DFT results

| Compound | Space group | System | Method | Remark | Result |
|---|---|---|---|---|---|
| MnAu4Se4 | I-42m, #121 | in the unit cell of Au4MnTe4 | PBEsol+DMFT | - | maximum dynamically screened moment of a d shell in the paramagnetic state 4.181 μ_B; largest equal-time local magnetic moment of any d shell 4.257 μ_B |
| L10 titanium monoaluminide | - | +0.5% axial strain in the [001] direction | DFT-LDA | - | cell volume per atom 15 Å³ per atom |
| Nb9Hf | P4/mmm, #123 | - | r2SCAN meta-GGA | - | mass per unit volume 9.163 g/cc; mean nearest-neighbor separation 2.855 angstrom; cell parameter a 3.319 angstrom; cell length c 16.69 angstrom; average distance from the Hf site to its 8 nearest neighbors 2.993 angstrom |
| TaRb3SeTe3 | R3m, #160 | - | DFT (PBEsol) | - | mass per unit volume 4.666 g/cc; mean nearest-neighbor separation 2.821 angstrom; cell parameter a 12.39 angstrom; cell length c 7.219 angstrom; average distance from the Rb site to its 5 nearest neighbors 3.591 angstrom |
| In5CuPd4 | P3m1, #156 | -2% equibiaxial strain in (0001) | DFT (PBEsol) | - | density of states within about 0.2 eV of the Fermi energy 0.404 states/eV per atom; total energy per atom referenced to zero strain 3.476 meV atom⁻¹; ⟨σ∥⟩ (tension positive) -1.770 GPa |
| InPd6V | P4/mmm, #123 | - | r²SCAN+rVV10 | - | net magnetization 0.1 Bohr magnetons per atom |
| AlNa2H5 | P4/mmm, #123 | - | HSE06+BSE | - | ground-state direct-exciton binding energy 0.685 eV |
| Al4Mo | I4/m, #87 | - | HSE06 hybrid DFT | doubtful: the cell is unstable against strain in DFT | elastic stiffness coefficient c11 74.04 GPa; elastic stiffness coefficient c12 228.9 GPa; elastic stiffness coefficient c13 88.66 GPa; elastic stiffness coefficient c33 220.8 GPa; elastic stiffness coefficient c44 33.26 GPa |
| CdCu7 | Fm-3m, #225 | P = 20 GPa | optB88-vdW | - | cell volume per atom 12 Å³ per atom |
| Bi2Si3O9 | P63/m | at 4 GPa | GW (G0W0@HSE06) | - | calculated energy band gap 6.0 eV |
| In3O | P6322 | - | r2SCAN meta-GGA | - | mass per unit volume 7.132 g/cc; mean nearest-neighbor separation 2.453 angstrom; cell parameter a 6.141 angstrom; cell length c 5.140 angstrom; average distance from the In site to its 2 nearest neighbors 2.453 angstrom |
| Al5Ga3N7Sb | P3m1, #156 | - | r2SCAN meta-GGA | - | calculated energy band gap 0.0 eV |
| BiAgSrBa | F-43m, #216 | +2% equibiaxial strain in (111) | HSE06 hybrid DFT | - | calculated minimum direct band gap 0.531 eV; total energy per atom referenced to zero strain 4.445 meV atom⁻¹; ⟨σ∥⟩ (tension positive) 1.049 GPa |
| IrRhNiAg | Cmm2 | - | HSE06 hybrid DFT | - | net magnetization 0.6 Bohr magnetons per atom |
| Sn2Zr5C3 | R-3m, #166 | - | HSE06 hybrid DFT | - | cell volume per atom 17 Å³ per atom |
| Sr3CaAu6Ag2 | F222 | at 1 GPa | DFT (PBEsol) | - | density of states within about 0.4 eV of the Fermi energy 0.347 states/eV per atom |
| AlCuAu2Te4 | Aem2, #39 | P = 0.5 GPa | HSE06 hybrid DFT | - | density of states within about 0.4 eV of the Fermi energy 0.450 states/eV per atom |
| TaPd3TeSe7 | Pm, #6 | +2.4% axial strain in the [001] direction | rVV10 | - | cell volume per atom 23 Å³ per atom |
| Ga4Fe3Mn | P4/mmm, #123 | - | DFT-LDA | - | net magnetization 0.4 Bohr magnetons per atom |
| TaSn2S3Te2Se | Cm | - | rev-vdW-DF2 | - | ΔEf -0.5 eV/atom |
| Sc2NAs | R-3m, #166 | - | MACE-MPA-0 (machine-learned potential) | - | G_VRH 60.15 GPa; aggregate Young's modulus Y (VRH) 156.1 GPa; elastic stiffness coefficient c11 186.9 GPa; elastic stiffness coefficient c12 87.06 GPa; elastic stiffness coefficient c13 100.7 GPa; elastic stiffness coefficient c33 208.2 GPa |
| BaAg2AlTe4 | I-42m | on the lattice of BaAg2AlSe4 | HISS | - | calculated energy band gap 0.0 eV |
| Bi2O5 | C2/c, #15 | in the unit cell of Sb2O5 | r2SCAN meta-GGA | - | mean nearest-neighbor separation 2.017 angstrom; average distance from the Bi site to its 6 nearest neighbors 2.055 angstrom |
| Pd3PtGe2 | P-6m2, #187 | in the unit cell of PtNi3Ge2 | LAK | - | density of states within about 0.2 eV of the Fermi energy 0.339 states/eV per atom |
| CrTi4N4 | I4/m, #87 | - | rVV10 | - | net magnetization 0.1 Bohr magnetons per atom |
| TiP2O6F2 | P-3m1, #164 | - | GW (G0W0@r²SCAN) | - | calculated minimum direct band gap 4.989 eV |
| Sn6S5 | C2/m, #12 | +1.6% axial strain in the [001] direction | r2SCAN meta-GGA | - | calculated energy band gap 0.0 eV |
| Al4GaN2P3 | R3m, #160 | -0.8% equibiaxial strain in (10-10) | r2SCAN meta-GGA | - | cell volume per atom 16 Å³ per atom |
| ZrTeSe4 | C2/m | +3% biaxial strain in the (100) plane | evGW0@r²SCAN | - | calculated minimum direct band gap 0.967 eV |
| SnF4 | C2/c | - | r²SCAN+D3(BJ) | - | calculated energy band gap 3.6 eV |
| vanadium(IV) selenide | P63mc, #186 | in the unit cell of TaSe2 | r²SCAN+D3(BJ) | - | density of states within about 0.4 eV of the Fermi energy 0.255 states/eV per atom; spin polarisation in the vicinity of the Fermi level 52.50 %; maximum spin magnetic moment on a single atom 1.162 μ_B |
| Lu2SnO | P4/nmm | +3% uniaxial strain along [110] | r2SCAN meta-GGA | - | cell volume per atom 21 Å³ per atom |